Compound	Space group	System	Functional	Remark	Result
Si(110) with a SiO2 interlayer beneath HfO2	-	Si dangling bond (backed by three Si, a centre of the Pb family) near the interface, bottom interface Si(110)/SiO2, no. 4, 0.9 Å on the Si side	HSE06	one site in one model; this method failed its lab check	0/-1 CTL with respect to the VBM of Si 1.03 eV; distance of the (0/-1) trap level below EC of Si 0.10 eV; Fermi level above the amorphous HfO2 VBM at which charge states 0 and -1 have equal formation energy 3.61 eV; CTL (0/-1) depth below the a-HfO2 CBM 1.94 eV; Fermi level above the amorphous SiO2 VBM at which charge states 0 and -1 have equal formation energy 4.62 eV; CTL (0/-1) depth below the a-SiO2 CBM 2.85 eV
Co(CO)3(NO) adsorbed on the Co/Si-terminated CoSi(100) surface	-	-	rev-vdW-DF2	this method missed its lab check on binding energies; a pose with a barely broken bond is lower; some starts fell apart, so it may be short-lived	ΔG_ads (harmonic approximation, 200 °C, 10 Pa) -0.45 eV; ΔG_ads (harmonic approximation, 300 °C, 10 Pa) -0.14 eV; ΔG_ads (harmonic approximation, 400 °C, 10 Pa) 0.16 eV
aqueous cleavage of the Si-Si bond of SiH(OH)-SiH2 in the ring SiH(OH)(SiH2)3 (a cluster model of amorphous silicon) by OH⁻	-	3 additional explicit water molecules, 1 M etchant, associative mechanism	LC-ωPBE-D3(BJ)/SMD//B3LYP-D4	this method missed its lab check; the change with temperature is unreliable	log₁₀(k_TST/s⁻¹) per bond (80 °C, [etchant] = 1 M) 5.0
substrate-free Hf0.5Zr0.5O2 film with a thickness of 5 cation layers, cut parallel to the (111) plane of the polar Pca21 crystal	-	polar c axis, layer-by-layer Hf/Zr ordering, NH2⁻ and H⁺ adsorbed on the positive and negative faces respectively, each at 1 per 45 Å²	one-shot HSE06 on r2SCAN+rVV10 orbitals and geometries	this method missed its lab check; sensitive to the arrangement of H; the k-mesh can miss a band edge	IE from the bulk valence band edge (P⁺ face) 7.38 eV; ionization energy (IE) from the bulk VBM at the face with negative polarization charge 7.17 eV
amorphous In-Ga-Zn oxide (In:Ga:Zn = 3:1:2)	-	Zn atom (bonded to 4 O; 3.44 Å from the defect) at interstitial H (charge +1; as a hydroxyl; nearest metals In at 2.6 Å, In at 2.6 Å, In at 2.7 Å, In at 3.1 Å and In at 3.3 Å)	r2SCAN	such values missed their lab check; a learned potential made the glass	QCC C_Q for Zn-67 18.1 MHz; asymmetry parameter η of the electric field gradient tensor 0.21
amorphous TiO2 with 4.1 OH per nm²	-	reaction BuPO3H2 → O2P(OH)Bu* + H* (by O-H scission; BuPO3H2 = butylphosphonic acid), 1.46 nm² cell	r2SCAN+rVV10	this method missed its lab check on barriers; one patch of a glass that a learned potential made	ETS − EIS, with the adsorbed state as initial state (IS) 0.32 eV; energy of the transition state with respect to the separated reactants -1.88 eV
m-HfO2(001) on a-SiO2	-	O atom (bonded to 2 Si at 1.62 to 1.64 Å with an angle of 135°; 5.5 Å from the defect's centre; 3.7 Å into the amorphous SiO2 from the interface) at an O vacancy (charge -1; spin moment 1 μB; 0.5 Å into the monoclinic HfO2 from the interface) in a stack	HSE06 ΔSCF	atoms' shifts narrowly missed their lab check; one small model of the interface; the mean of any spin-split line	change in the same atom's O 1s binding energy on introducing the defect -0.57 eV
wurtzite AlN	P63mc	interstitial Al, charge +2, spin 1/2, about C3v symmetry, nucleus: Al with 3 N at 1.83 Å and 6 Al at 2.41 Å, part of the defect and with the most spin	r2SCAN on HSE06 geometries	this charge is never the stable one; the isotropic part lacks core polarization	isotropic ²⁷Al HFCC 1005 MHz; axial part b of the aluminum-27 hyperfine interaction (A∥ = A_iso + 2b) 47.9 MHz
wurtzite AlN with Ca on 8.33% of the cation sites and Ta on 4.17% of the cation sites	-	stress-free, one quasi-random Al42Ca4Ta2N48 cell	r2SCAN+rVV10	-	mean basal-plane Born effective charge of Al (⊥ c) 2.57 e; average Born effective charge of Al along the c axis 2.72 e; mean basal-plane Born effective charge of Ca (⊥ c) 2.20 e; average Born effective charge of Ca along the c axis 2.25 e; mean basal-plane Born effective charge of Ta (⊥ c) 3.64 e; average Born effective charge of Ta along the c axis 4.15 e
amorphous InGaZnO4	-	Zn atom (bonded to 5 O; 3.42 Å from the defect) at interstitial H (charge -1; as H on metal; nearest metals In at 1.9 Å, In at 2.0 Å, Zn at 3.3 Å, Zn at 3.3 Å and Ga at 3.3 Å)	HSE06 on r2SCAN geometries	such values missed their lab check; a learned potential made the glass; usually not the lowest form at this charge	QCC C_Q for Zn-67 20.4 MHz
clean Cu(111) surface	-	reaction RuO4 → RuO3* + O* at a full inhibitor layer of 3-hexyne (bound by hexyne → C6H9* + ½ H2; 2.7 per nm²), surface cell area 1.48 nm²	r2SCAN+rVV10	the inhibitors move aside, over an unknown barrier	reacting Ru-O distance at the transition state 2.53 Å; reacting Ru-Cu distance at the transition state 2.58 Å; reacting O-Cu distance at the transition state 1.92 Å
Fe_3 cluster on the clean Ti-terminated TiN(111) surface	-	lowest total energy among the structures sampled, no cluster-surface reaction	PBEsol	the same calculation in r2SCAN+rVV10 missed its lab check; the slab's magnetism may be an artefact	average adatom–adatom binding energy per atom of the cluster, isolated-adatom reference (positive = attractive) 0.30 eV; detachment energy of one atom to an isolated adatom 0.54 eV; formation energy per atom with respect to bulk metal 0.67 eV; binding energy per atom relative to free atoms (positive = bound) 4.99 eV
aqueous cleavage of the Si-N bond of Si(NH2)2(OH)-NHSiH3 (a cluster model of silicon nitride) by water (helped by acetic acid)	-	extra explicit waters: 3, etchant: 1 M, mechanism: associative, path: alternative to the lowest found	r2SCAN-D4/SMD//B3LYP-D4	this method missed its lab check; ωB97M-V's Si-N barriers are far below those from measured etch rates	ΔG‡ at 25 °C (maximum rise in G from the reactants or any prior minimum) 56.9 kJ/mol
CO adsorbed on Mo(110) with an O precoverage of 6.2 nm⁻²	-	supercell area of 1.12 nm²	rev-vdW-DF2	this method missed its lab check on clean surfaces	adsorption energy E_ads (negative = bound) -1.69 eV; coverage-induced change in adsorption energy from the clean surface (positive if weaker) 0.29 eV
gas-phase DEA reaction e⁻ + WCl → W + Cl⁻	-	-	ωB97M-V//ωB97X-D3(BJ)	not checked against measurements; a ground state's spin is unsure	thermochemical threshold at 0 K 0.70 eV
free-standing 2H-MoSe2 monolayer with an adsorbed Pt atom	-	-	r2SCAN+rVV10 with spin–orbit coupling	such values missed their lab check	transition level ε(+/0) measured from the VBM -0.29 eV; transition level ε(+/0) measured down from the CBM 1.75 eV; ε(+1/0) − E_vac -5.77 eV; transition level ε(0/-) measured from the VBM 1.70 eV; transition level ε(0/-) measured down from the CBM -0.23 eV; ε(0/-1) − E_vac -3.78 eV
amorphous In-Ga-Zn-O (In:Ga:Zn = 1:2:1)	-	O atom (neighbours Ga at 1.85 Å (which has 4 O), Zn at 1.95 Å (4 O), In at 2.09 Å (4 O); 3.35 Å from the defect) at an O vacancy (charge 0; the missing O was bonded to 1 In, 2 Ga and 1 Zn; nearest metals Ga at 1.6 Å, In at 1.6 Å, Zn at 1.9 Å, Ga at 3.2 Å and Ga at 3.2 Å)	r2SCAN with half a core hole	such values missed their lab check; a learned potential made the glass; includes a lasting rearrangement of the glass	chemical shift of the O K absorption edge onset vs. the same atom with the defect absent -0.25 eV; change in oxygen K-edge X-ray absorption centroid energy from that of the same atom without the defect 0.13 eV
HiPr-amd adsorbed on Si-terminated CoSi2(111)	-	HiPr-amd: N,N'-diisopropylacetamidine	rev-vdW-DF2	this method missed its lab check	adsorption energy E_ads (negative = bound) -1.57 eV; ΔEf (vs. CH4(g), NH3(g), H2(g)) 5.13 eV
the reaction CH2C* → CH2* + C* on Ru/Si-terminated CsCl-type RuSi(110)	-	-	r2SCAN+rVV10//rev-vdW-DF2	the same calculation in rev-vdW-DF2 missed its lab check	transition-state energy relative to the adsorbed reactant 2.28 eV
amorphous indium zinc oxide with an atomic In:Zn ratio of 1:3	-	Zn atom (bonded to 3 O; to 4 O without the defect; 1.76 Å from the defect) at an O vacancy (charge 0; the missing O was bonded to 1 In and 3 Zn; nearest metals Zn at 1.7 Å, Zn at 1.8 Å, In at 2.0 Å, Zn at 2.4 Å and In at 3.3 Å)	r2SCAN	not checked against measurements; a learned potential made the glass; with the core hole its sign may differ	Zn 1s binding energy shift in the initial-state approximation, relative to the Zn mean in the pristine film 0.71 eV; Zn 1s binding energy shift in the initial-state approximation, relative to the same atom without the defect 0.78 eV
rearranged, initially bare m-HfO2(001) slab with O replaced at an areal density of 5.7 nm⁻² by 2 Cl per O	-	reaction O(surface) + 2 HCl(g) → 2 Cl(surface) + H2O(g), 1.05 nm² supercell	RPBE//r2SCAN+rVV10	not checked against measurements; a rebuilt layer, which a real surface needn't reach	mean energy of reaction for building up this coverage from zero -0.72 eV; coverage-averaged reaction energy, 2.8 nm⁻² → this coverage -0.37 eV
RuHOF3(ads) → RuOF3(ads) + H(ads) on the Ru(0001) surface	-	-	optB88-vdW//rev-vdW-DF2	this method puts whole depositions too far uphill	energy of reaction with all species adsorbed separately -0.44 eV
the gas-phase dissociative ionization e⁻ + CCl3I → CCl3 + I⁺ + 2 e⁻	-	-	B2GP-PLYP-D3(BJ)//ωB97X-D3(BJ)	this method's mean absolute error is over its lab check's limit	thermochemical threshold at 0 K 11.87 eV
Ni(PF3)3 dissociation into Ni(PF3)2 and PF3 on the Ni-terminated (100) surface of δ-Ni2Si (lattice axes b < a < c)	-	-	harmonic transition-state theory on r2SCAN+rVV10//rev-vdW-DF2	the same calculation in rev-vdW-DF2 missed its lab check on barriers; a reactant or product has no intact minimum	lg(k_rev/s⁻¹) at 300 °C, site-normalised, unit coverages 5.9